First-principles data

- scandium(III) telluride (Sc₂Te₃) in Fddd, #70: r2SCAN+rVV10 mean phonon frequency 134 cm-1, Debye temperature of the mean phonon frequency 256 K, widest phonon gap 15 cm-1, zero point energy 24.9 meV/atom, isochoric specific heat at 298 K 0.253 J/(g K)
- AgCrSe2 in R3m: r2SCAN meta-GGA mean phonon frequency (Ag) 59 cm-1, mean phonon frequency (Cr) 219 cm-1, mean phonon frequency (Se) 156 cm-1
- Bi₂SnTe₄ in R3̄m, #166: r2SCAN+rVV10 mean phonon frequency (Bi) 67 cm-1, mean phonon frequency (Sn) 77 cm-1, mean phonon frequency (Te) 90 cm-1
- Cu6Fe2SnS8 in P-4m2: r2SCAN meta-GGA mean phonon frequency (Cu) 120 cm-1, mean phonon frequency (Fe) 205 cm-1, mean phonon frequency (Sn) 142 cm-1, mean phonon frequency (S) 268 cm-1
- HfTeSe in C2/m, #12: r2SCAN+rVV10 mean phonon frequency (Hf) 103 cm-1, mean phonon frequency (Te) 113 cm-1, mean phonon frequency (Se) 155 cm-1
- SnTe in Pnma: r2SCAN+rVV10 mean phonon frequency (Sn) 83 cm-1, mean phonon frequency (Te) 91 cm-1
- γ-MoC in P-6m2: r2SCAN meta-GGA mean phonon frequency (Mo) 278 cm-1, mean phonon frequency (C) 595 cm-1
- Tl₂SrO₄ in Pnma, #62: r2SCAN meta-GGA mean phonon frequency (Tl) 111 cm-1, mean phonon frequency (Sr) 139 cm-1, mean phonon frequency (O) 337 cm-1
- Tl₂AgI₃ in R3̄, #148: r2SCAN+rVV10 mean phonon frequency (Tl) 38 cm-1, mean phonon frequency (Ag) 60 cm-1, mean phonon frequency (I) 69 cm-1
- rhodium monoarsenide (RhAs) in Pnma, #62: r2SCAN meta-GGA mean phonon frequency (Rh) 140 cm-1, mean phonon frequency (As) 183 cm-1
- Ag₂MgSiTe₄ in I4̄2m, #121: r2SCAN+rVV10 mean phonon frequency (Ag) 81 cm-1, mean phonon frequency (Mg) 209 cm-1, mean phonon frequency (Si) 311 cm-1, mean phonon frequency (Te) 106 cm-1
- cobalt monoboride (CoB) in Pnma, #62: r2SCAN meta-GGA mean phonon frequency 418 cm-1, Debye temperature of the mean phonon frequency 801 K, widest phonon gap 108 cm-1, zero point energy 77.7 meV/atom, isochoric specific heat at 298 K 0.507 J/(g K) [measured: Debye temperature = 696 K (calorimetric, low-temperature specific heat)]
- CdAl₄As₄Se in R3m, #160: r2SCAN meta-GGA mean phonon frequency (Cd) 103 cm-1, mean phonon frequency (Al) 302 cm-1, mean phonon frequency (As) 173 cm-1, mean phonon frequency (Se) 154 cm-1
- BaGaF₅ in P2₁2₁2₁, #19: r2SCAN meta-GGA mean phonon frequency (Ba) 96 cm-1, mean phonon frequency (Ga) 261 cm-1, mean phonon frequency (F) 294 cm-1
- cesium lead fluoride (CsPbF₃) in R3c, #161: r2SCAN meta-GGA mean phonon frequency (Cs) 55 cm-1, mean phonon frequency (Pb) 85 cm-1, mean phonon frequency (F) 168 cm-1
- NiGa2S4 in C2: r2SCAN meta-GGA mean phonon frequency (Ni) 174 cm-1, mean phonon frequency (Ga) 180 cm-1, mean phonon frequency (S) 264 cm-1
- NiCr₃S₆ in R3̄, #148: r2SCAN meta-GGA mean phonon frequency (Ni) 131 cm-1, mean phonon frequency (Cr) 209 cm-1, mean phonon frequency (S) 258 cm-1
- Sc₇BCl₁₂ in R3, #146: r2SCAN meta-GGA mean phonon frequency (Sc) 216 cm-1, mean phonon frequency (B) 481 cm-1, mean phonon frequency (Cl) 180 cm-1
- AgCr(SO₄)₂ in C2/m, #12: r2SCAN+U mean phonon frequency (Ag) 70 cm-1, mean phonon frequency (Cr) 311 cm-1, mean phonon frequency (S) 682 cm-1, mean phonon frequency (O) 518 cm-1
- Cu₂FeInSe₄ in I4̄2m, #121: r2SCAN meta-GGA mean phonon frequency 146 cm-1, Debye temperature of the mean phonon frequency 279 K, widest phonon gap 25 cm-1, zero point energy 27.1 meV/atom, isochoric specific heat at 298 K 0.310 J/(g K)
- NaGaSi2O6 in C2/c: r2SCAN meta-GGA mean phonon frequency (Na) 205 cm-1, mean phonon frequency (Ga) 232 cm-1, mean phonon frequency (Si) 596 cm-1, mean phonon frequency (O) 524 cm-1
- Sr2ZnRhO6 in P21/c: r2SCAN meta-GGA mean phonon frequency (Sr) 125 cm-1, mean phonon frequency (Zn) 174 cm-1, mean phonon frequency (Rh) 260 cm-1, mean phonon frequency (O) 372 cm-1
- ordered LiTa₀.₅Nb₀.₅O₂ in P6̄m2, #187: r2SCAN meta-GGA mean phonon frequency (Li) 338 cm-1, mean phonon frequency (Ta) 209 cm-1, mean phonon frequency (Nb) 293 cm-1, mean phonon frequency (O) 473 cm-1
- RbGaS₂ in C2/c, #15: r2SCAN+rVV10 mean phonon frequency (Rb) 75 cm-1, mean phonon frequency (Ga) 186 cm-1, mean phonon frequency (S) 239 cm-1